Na-Sc co-doped wurtzite ZnO with 8.33% Na and 8.33% Sc on the cation sites (σ = 0, monodomain, single SQS configuration, Zn40Na4Sc4O48) was studied in r2SCAN+rVV10 (remark: this method missed its lab check), where its piezoelectric coefficient d33 equals 21.1 pm/V, its piezoelectric coefficient d31 equals -9.2 pm/V, its piezoelectric coefficient d15 equals -12.9 pm/V and its clamped-film piezoelectric coefficient d33,f along c equals 9.16 pm/V.